{"compound": "Eu1 Y1", "space_group": "R3m", "method": "r²SCAN", "bulk modulus K [GPa]": 26}
{"compound": "ordered CdGeAs0.5P1.5", "space_group": "C2", "method": "a fit to the RPA's screening (on r2SCAN's bands)", "screening wave vector [Å⁻¹]": 1.21}